1. MgZnS2 in P3m1, 3 + 3 superlattice: r2SCAN hole mass (harmonic mean over directions) 0.644 m_e, shear modulus (Hill average) 26.11 GPa, Young's modulus (Hill average) 69.42 GPa, Poisson's ratio (Hill average) 0.329, longitudinal speed of sound in a polycrystal 5.823 km/s, transverse speed of sound in a polycrystal 2.938 km/s
2. SrCaO2 in P-3m1, 3 + 3 superlattice: PBEsol hole mass (harmonic mean over directions) 1.012 m_e, shear modulus (Hill average) 66.91 GPa, Young's modulus (Hill average) 165.0 GPa, Poisson's ratio (Hill average) 0.233, longitudinal speed of sound in a polycrystal 6.645 km/s, transverse speed of sound in a polycrystal 3.921 km/s